{"formula": "monoclinic gallium oxide", "case": "defect pair of a C-for-O substitution and a Li interstitial defect (C_{O}–Li_{i}), charge +1, on the O site with 3 Ga at 1.84 to 1.94 Å, atom: Li with 3 O at 1.75 to 1.87 Å and 4 Ga at 2.42 to 2.56 Å, part of the defect", "xc": "HSE06 ΔSCF on r²SCAN geometries", "remark": "such values missed their lab check, which had only other elements", "Li 1s core-level shift with respect to Li_Ga in the -2 charge state [eV]": 2.31}